Calculated properties

Within DFT-r2SCAN, a (0 0 1) slab of Ni$_2$Ru (Immm) is found to have an E$_{vac}$ − E$_F$ of 4.82 eV.